Simulation summary

* a 4-atom Mg cluster on Rh(111), lowest heaped or upright form: GGA-PBEsol min. d(Mg–Mg), intracluster 3.08 Å, shortest interatomic distance to Rh in the surface 2.51 Å, cluster net charge from Bader analysis 3.14 e, ms of the cluster (Hirshfeld, net) 0.0 μB, adhesion energy from a single-point free-cluster reference at the supported geometry (positive if bound) 7.00 eV